Calculated properties

With HSE, we obtain for monoclinic Cs₄PtO₄ (010) in C2/m (9.9 Å slab) (remark: doubtful: it includes the strain energy of another functional's geometry) a surface energy of 0.43 J/m2.